Calculated properties

compound	space group	system	functional	ionization potential (IP) [eV]
(010) Cd4MgSe5 surface	Cm, monoclinic	4.3 Å thick layer	DFT-HSE06	6.44
InTe	-	neutral V_Te center in a sheet, 36-atom host supercell	DFT (LDA)	5.36
Bi3SbS6	-	(110) thin film, approximately 8 Å thick, indexed in the ordered unit cell, with Te on the outermost S sites	mTASK	4.99
(100) ThAsS surface	P4/nmm, tetragonal	7.9 Å thick layer	DFT-r2SCAN	4.55
(10-10) CoAgRb2Cl6 surface	P-3m1, trigonal	17.8 Å thick layer	DFT-PBEsol	4.77
InCdSbSe	-	(11-20) thin film, approximately 9 Å thick, indexed in the ordered unit cell, with Bi on the outermost Sb sites	DFT-HSE06	5.17
(010) GaIn3PSb3 surface	Cm, monoclinic	11.1 Å thick layer	DFT-HSE06	5.04
(010) Si2GeSn surface	Fmm2, orthorhombic	hydrogen-terminated film, 14.5 Å thick	r2SCAN+rVV10	4.37